First-principles data

orthorhombic Al2GeO4 (space group Ama2)
functional: r2SCAN
formation energy per atom: -2.62 eV/atom